Simulation summary

Formula & System & Theory & Remark & Result \\
\hline
(2×1) Si(100) with Cl on every dimer atom, one each & etch step (*Si)SiCl3 → *SiCl + SiCl2(g) (SiCl2 leaving; once the site has reacted with 2 HCl), simulation cell with a 1.18 nm² cross-section parallel to the surface & transition-state theory on ωB97M-V//r²SCAN+rVV10 with a CCSD(T) cluster correction & r2SCAN+rVV10 missed its lab check on barriers; includes the strain of a crowded layer & log10 of the rate coefficient for barrier crossing in s⁻¹ at 25 °C -19.4; log10 of the rate coefficient for barrier crossing in s⁻¹ at 250 °C -5.4; log10 of the rate coefficient for barrier crossing in s⁻¹ at 600 °C 2.0 \\
amorphous SiO2 with 4.1×10¹⁴ OH/cm² & reaction O-SiPh(OMe)2* + H2O → O-SiPh(OH)(OMe)* + MeOH (co-reactant's ligand exchange; following O-H* + SiPh(OMe)3 → O-SiPh(OMe)2* + MeOH; the grafted Si is bonded to one O of the surface), cell cross-section 1.45 nm² parallel to the surface & transition-state theory on HSE06-D3(BJ)//r²SCAN+rVV10 & r2SCAN+rVV10 missed its lab check on barriers; a higher saddle may lie on the way; one patch of a glass that a learned potential made & log10 of the rate coefficient in s⁻¹ for crossing the barrier out of the adsorbed state at 300 °C 1.6; log10 of the rate coefficient in s⁻¹ for crossing the barrier out of the adsorbed state at 400 °C 3.1 \\
H-terminated Si(001)-(2×1) with one monolayer of Ge on top, bare only at the reaction site & reaction SiH2* → Si* + H2(g) (elimination from an adsorbed fragment; the group's H leaves with one of its own H atoms) bridging the two atoms of one dimer (Ge and Ge), cell cross-section 2.36 nm² parallel to the surface & transition-state theory on r²SCAN+rVV10 & not checked against measurements; a higher saddle may lie on the way & log10 of the rate coefficient for crossing the barrier, in s⁻¹, at 400 °C -0.2; log10 of the rate coefficient for crossing the barrier, in s⁻¹, at 600 °C 2.8; log10 of the rate coefficient for crossing the barrier, in s⁻¹, at 800 °C 4.7; log10 of the rate coefficient for crossing the barrier, in s⁻¹, at 1000 °C 6.0 \\
NH2/NH-terminated β-Si3N4(0001) (6.0 NH2/nm², 6.0 NH/nm²) & etch step (*N)2(*NH)Si(OH) + HF(g) + H2O(g) → (*N)2SiF(OH)···*NH2 + H2O(g) (HF adding across the Si-N back bond (to *NH), with H2O as the proton's relay), computational cell spanning 1.50 nm² in the surface plane & transition-state theory on rev-vdW-DF2//r²SCAN+rVV10 & r2SCAN+rVV10 missed its lab check on barriers; the products lie above the transition state & common logarithm of the rate coefficient in s⁻¹ for crossing the barrier from the adsorbed state at 25 °C -6.9; common logarithm of the rate coefficient in s⁻¹ for crossing the barrier from the adsorbed state at 250 °C 1.1; common logarithm of the rate coefficient in s⁻¹ for crossing the barrier from the adsorbed state at 600 °C 5.4 \\